DFT results

* AsCrS4 (space group C2/m): optB88-vdW (remark: doubtful: it includes the strain energy of another functional's geometry) E_form -0.43 eV/atom
* ordered YAgTe0.25Se1.75 (space group P3m1): r2SCAN E_form -1.37 eV/atom
* Bi3In3Se5Te (space group Cm): HSE06 E_form -0.34 eV/atom
* Co2MnTa (space group Fm-3m): vdW-DF-C09 (remark: doubtful: it includes the strain energy of another functional's geometry) E_form -0.12 eV/atom